DFT results

## Zn2SeTe (I-42d)
mBEEF results
V/N: 26.2 A^3/atom

## Fe4Pt4AlGa (P2/m)
DFT (PBEsol) results
calculated band-gap energy: 0.00 eV